Calculated properties

At the BLYP level, bcc molybdenum(111) surface (film thickness 5.4 Å) shows a work function Φ of 3.27 eV. Experimentally, it has a work function of 4.3 eV (single crystal, (111) face, thermionic emission).